Calculated properties

Formula; Space group; System; Theory; Remark; Result; observed
MnAl2Te4; Fmm2; -0.8% biaxial strain in the (001) plane; DFT-PBE; -; conduction-band effective mass 0.61 m0; -
Mg2GeSiN4; P21; -; PET-OMAD-S (machine-learned potential); -; compression modulus 162 GPa; -
Mn2NiPdSb2; No. 160; -; PET-OMat-S (machine-learned potential); -; "stiffness matrix element C44 40.95 GPa; Voigt-Reuss-Hill Poisson ratio ν_VRH 0.328; polycrystalline P-wave velocity 4.568 km/s; transverse sound velocity vt of the polycrystalline aggregate 2.312 km/s; elastic Debye temperature θD 291.0 K"; -
Be3GaPBi2; P-6m2; -; DFT-PBEsol; -; computed energy band gap 0.00 eV; -
HgZn4S5; No. 160; -; PET-MAD-S 1.6 (machine-learned potential); -; lowest Γ-point phonon frequency excluding acoustic modes (imaginary reported as negative) 24.95 cm⁻¹; -
Hf2Zr3O10; No. 166; (0001) in-plane biaxial strain of +3%, no out-of-plane cell relaxation; DFT-PBEsol; -; conduction-band effective mass 0.93 m0; -
Hf3Zr2N5; C2/m; +3% biaxial strain in the (001) plane; SevenNet-l3i5 (machine-learned potential); -; "E_strained − E_unstrained 29.00 meV/atom; average in-plane stress (tensile positive) 12.45 GPa"; -
GeTaCSn; No. 25; at 4.5 GPa; MS2; -; "near-Fermi-level density of states (DOS, window half-width ≈ 0.2 eV) 0.458 states/eV per atom; ⟨vF⟩ 5.039 10⁵ m/s"; -
Ga2Al2PSb3; No. 6; biaxially strained by +1.5% in the (001) plane; DFT-PBEsol; -; "E_strained − E_unstrained 4.220 meV/atom; average in-plane stress (tensile positive) 1.680 GPa"; -
NbN; No. 189; -; DFT-r2SCAN; -; formation energy per atom -1.34 eV/atom; NbN (hexagonal): formation enthalpy -56.8 kcal/mol
HfSnTi2O8; No. 3; -; DFT-r2SCAN; doubtful; hole effective mass mh* harmonically averaged over directions 2.682 m0; -
TiGeSi; No. 43; -; DFT-PBEsol; -; maximum first-shell bond length around silicon 2.814 Å; -